- orthorhombic Fe-Ni-Rh compound Fe6NiRh5 (Immm, orthorhombic): r²SCAN ρλ product along the least favorable axis 17.3 ×10⁻¹⁶ Ω m², transport spin polarization Pt 67 %